{"compound": "one additional N atom incorporated in an amorphous Ir45Ta55 matrix", "system": "in one cell, at the highest saddle of the easiest endless path, with nearby atoms Ta 1.98, Ir 2.05, Ta 2.12, Ta 2.37 Å away, without zero-point energy", "method": "r2SCAN", "remark": "not checked against measurements; for H in metallic glasses such barriers are mostly above the measured ones; a learned potential made the glass", "activation energy Q_p for permeation from gaseous N2 on a per-atom basis [eV]": 0.49, "activation energy for diffusion Q_d [eV]": 3.46}
{"compound": "one additional F atom incorporated in an amorphous Ta4N matrix", "system": "averaged over supercells, no ZPE correction", "method": "RPBE on rescaled r²SCAN geometries", "remark": "not checked against measurements; for H in metallic glasses such barriers are mostly above the measured ones; a learned potential made the glass", "activation energy Q_p for permeation from gaseous F2 on a per-atom basis [eV]": -0.58}
{"compound": "an extra S atom in amorphous MoN", "system": "in one cell, at the highest saddle of the easiest endless path, with nearby atoms N 1.91, Mo 2.31, Mo 2.33, Mo 2.33, Mo 2.61, Mo 2.90 Å away, without zero-point energy", "method": "r2SCAN", "remark": "not checked against measurements; for H in metallic glasses such barriers are mostly above the measured ones; a learned potential made the glass", "activation energy for permeation per atom relative to triplet S2 gas [eV]": 2.47}
{"compound": "an extra B atom in amorphous Ru50Ta50", "system": "mean over cells, without zero-point energy", "method": "RPBE on rescaled r²SCAN geometries", "remark": "not checked against measurements; one hop may have a higher saddle; an unconverged hop may be higher; a learned potential made the glass", "apparent activation energy of permeation per atom, α-rhombohedral B reference [eV]": 0.61, "activation energy for diffusion Q_d [eV]": 1.84}
{"compound": "one additional N atom incorporated in an amorphous Ru72B28 matrix", "system": "averaged over supercells, no ZPE correction", "method": "PBEsol on rescaled r²SCAN geometries", "remark": "not checked against measurements; an unconverged hop may be higher; for H in metallic glasses such barriers are mostly above the measured ones; a learned potential made the glass", "activation energy Q_p for permeation from gaseous N2 on a per-atom basis [eV]": 1.62}
{"compound": "one additional Cl atom incorporated in an amorphous TiSi matrix", "system": "in one cell, at the highest saddle of the easiest endless path, with nearby atoms Ti 2.22, Ti 2.43, Si 2.53, Ti 2.75 Å away, without zero-point energy", "method": "RPBE on rescaled r²SCAN geometries", "remark": "not checked against measurements; a saddle's energy may be too low, if the glass itself settled; an unconverged hop may be higher; for H in metallic glasses such barriers are mostly above the measured ones; a learned potential made the glass", "activation energy Q_p for permeation from gaseous Cl2 on a per-atom basis [eV]": 2.09}
{"compound": "one additional B atom incorporated in an amorphous Ta36Si14N50 matrix", "system": "in one cell, at the highest saddle of the easiest endless path, with nearby atoms N 1.87, Si 1.96, Ta 2.07, Ta 2.11, Ta 2.19 Å away, without zero-point energy", "method": "RPBE on rescaled r²SCAN geometries", "remark": "not checked against measurements; for H in metallic glasses such barriers are mostly above the measured ones; a learned potential made the glass", "apparent activation energy of permeation per atom, α-rhombohedral B reference [eV]": 1.92, "activation energy for diffusion Q_d [eV]": 1.86}
{"compound": "one additional F atom incorporated in an amorphous Ti37Al27C36 matrix", "system": "in one cell, at the highest saddle of the easiest endless path, with nearby atoms Al 1.73, Ti 2.01, Al 2.54 Å away, without zero-point energy", "method": "r2SCAN", "remark": "not checked against measurements; a cell of the glass isn't fully settled; the settled glass's own saddles weren't calculated, which makes the barrier unsure; for H in metallic glasses such barriers are mostly above the measured ones; a learned potential made the glass", "activation energy Q_p for permeation from gaseous F2 on a per-atom basis [eV]": -2.58}